Calculated properties

With r²SCAN, we obtain for rhombohedral Zr3TaN4 in R-3m a reflectance at 450 nm of 82 %, a reflectance at 550 nm of 90 %, a reflectance at 633 nm of 93 % and a reflectance at 650 nm of 93 %. With r²SCAN, we obtain for Ni2RhTe4 in Imma a reflectance at 450 nm of 51 %, a reflectance at 550 nm of 52 %, a reflectance at 633 nm of 52 % and a reflectance at 650 nm of 53 %. Calculations on Hg4ZnTe5 in R3m with r2SCAN+rVV10 yield a reflectance at 450 nm of 33 %, a reflectance at 550 nm of 38 %, a reflectance at 633 nm of 39 % and a reflectance at 650 nm of 39 %. With r²SCAN, we obtain for tetragonal Ca2AgGe in P4/mmm a reflectance at 450 nm of 48 %, a reflectance at 550 nm of 55 %, a reflectance at 633 nm of 59 % and a reflectance at 650 nm of 60 %. With r²SCAN, we obtain for Sr2Mg3GaSn4 in P-4m2 a reflectance at 450 nm of 60 %, a reflectance at 550 nm of 49 %, a reflectance at 633 nm of 52 % and a reflectance at 650 nm of 52 %. With r²SCAN, we obtain for hexagonal ScWC2 in P6_3/mmc a reflectance at 450 nm of 45 %, a reflectance at 550 nm of 33 %, a reflectance at 633 nm of 39 % and a reflectance at 650 nm of 40 %. With r²SCAN, we obtain for monoclinic Ta2Ni3Pd4 in C2/m a reflectance at 450 nm of 57 %, a reflectance at 550 nm of 56 %, a reflectance at 633 nm of 55 % and a reflectance at 650 nm of 55 %. Calculations on NbVCTe2 in P3m1 with r2SCAN+rVV10 yield a reflectance at 450 nm of 50 %, a reflectance at 550 nm of 45 %, a reflectance at 633 nm of 45 % and a reflectance at 650 nm of 45 %. Calculations on Ti2Rh in Cmcm with r²SCAN yield a reflectance at 450 nm of 48 %, a reflectance at 550 nm of 54 %, a reflectance at 633 nm of 62 % and a reflectance at 650 nm of 63 %. Calculations on tetragonal ZrFeRh4Zn2 in P4/mmm with r²SCAN yield a reflectance at 450 nm of 57 %, a reflectance at 550 nm of 52 %, a reflectance at 633 nm of 53 % and a reflectance at 650 nm of 54 %. With r²SCAN, we obtain for rhombohedral Mg2InAl in R-3m a reflectance at 450 nm of 85 %, a reflectance at 550 nm of 84 %, a reflectance at 633 nm of 77 % and a reflectance at 650 nm of 74 %. Calculations on La2Rh3Ir in R-3m with r²SCAN yield a reflectance at 450 nm of 52 %, a reflectance at 550 nm of 60 %, a reflectance at 633 nm of 67 % and a reflectance at 650 nm of 68 %. With r2SCAN+rVV10, we obtain for monoclinic Bi2AuSe2 in P2_1/m a reflectance at 450 nm of 54 %, a reflectance at 550 nm of 51 %, a reflectance at 633 nm of 52 % and a reflectance at 650 nm of 52 %. With r²SCAN, we obtain for orthorhombic Y2Pt4Zn3 in Cmce a reflectance at 450 nm of 50 %, a reflectance at 550 nm of 52 %, a reflectance at 633 nm of 53 % and a reflectance at 650 nm of 54 %. With r²SCAN, we obtain for monoclinic VB3 in C2/m a reflectance at 450 nm of 48 %, a reflectance at 550 nm of 52 %, a reflectance at 633 nm of 53 % and a reflectance at 650 nm of 53 %. With r²SCAN, we obtain for tetragonal Ba2PdGa3Al4 in P-4m2 a reflectance at 450 nm of 57 %, a reflectance at 550 nm of 58 %, a reflectance at 633 nm of 57 % and a reflectance at 650 nm of 57 %.